Computed values

crystal & symmetry & method & remark & result \\
\hline
C7H7CaNO6 & C2/c & r2SCAN+rVV10 & - & electron mass within layers 6.5 m_e; electron density of states mass 6.3 m_e; effective density of conduction states at 300 K 3.9e+20 per cm³; distance to the next conduction band 0.00 eV; hole mass 6.8 m_e; hole mass within layers 4.6 m_e \\
NaLi2IrCl6 & R3 & DFT (r2SCAN) & - & mean Bader basin volume (Na) 9.0 Å³; mean Bader basin volume (Li) 3.7 Å³; mean Bader basin volume (Ir) 15.0 Å³; mean Bader basin volume (Cl) 28.9 Å³ \\
Mg5RhAu4 & P4/mmm & DFT (r2SCAN) & - & states at the Fermi level per eV per atom of its element (Rh 4d) 0.45; states at the Fermi level per eV per atom of its element (Au 5d) 0.047 \\
ordered Hf0.2Ti0.8Rh & P4/mmm & DFT (r2SCAN) & - & unscreened plasma energy of free electrons 4.33 eV; least unscreened plasma energy over polarisations 2.80 eV; lowest plasmon 11.29 eV; sunlight absorbed by an opaque piece 43 %; daylight through a 10 nm film 30 %; width of hyperbolic range 0.00 eV \\
C4H2OS4 & P21/c & r2SCAN with spin–orbit coupling & - & valence spin splitting 0.00 meV; valence spin splitting coefficient α 0.00 eV Å; conduction spin splitting 0.00 meV; conduction spin splitting coefficient α 0.00 eV Å \\
MgIn6Br8 & R-3 & r2SCAN+rVV10 & - & field gradient Vzz (Mg) 0.057 ×10²¹ V/m²; field gradient's asymmetry (Mg) 0.00; quadrupole coupling size (Mg) 0.275 MHz; highest NQR line (Mg) 0.083 MHz; field gradient Vzz (In) -4.26 ×10²¹ V/m²; field gradient's asymmetry (In) 0.48 \\
Mg2Zn2Ga & Immm & DFT (r2SCAN) & - & energy of formation -0.1 eV/atom \\
NaLu(SeO4)2 & C2/m & DFT (r2SCAN) & - & mean electron mass 0.58 m_e \\
Yb4Ni10Ga21 & C2/m & DFT (r2SCAN) & One compound that might be among its lowest competing phases, Yb2Ni5Ga5 (structure by analogy, space group Pm, with 36 atoms in its primitive cell), went uncalculated, so the energy above the hull may be too low & energy above hull 20 meV/atom \\
Mg3Pd3In & R-3m & DFT (r2SCAN) & - & states at the Fermi level per eV per atom of its element (Pd 4d) 0.18; states at the Fermi level per eV per atom of its element (In 5s) 0.14; states at the Fermi level per eV per atom of its element (In 5p) 0.52 \\
Nb6RuAl & Pm-3 & DFT (r2SCAN) & - & mean Bader charge (Nb) 0.33 e; mean Bader charge (Ru) -1.73 e; mean Bader charge (Al) -0.25 e \\
Ba3PI2 & C2/m & r2SCAN+rVV10 & - & states at the Fermi level per eV per atom of its element (Ba 5d) 0.73; states at the Fermi level per eV per atom of its element (P 3p) 0.058; states at the Fermi level per eV per atom of its element (I 5p) 0.031 \\
SrRu2O8 & R-3 & DFT (r2SCAN) & - & site moments (Ru) 0.40 μB \\
Ca3Y3Pt4 & Amm2 & DFT (r2SCAN) & - & energy of formation -1.0 eV/atom \\
RbTl2Al3F12 & R-3m & DFT (r2SCAN) & - & mean electron mass 1.50 m_e \\
Y3InO & C2/c & DFT (r2SCAN) & - & volume 24 Å³/atom \\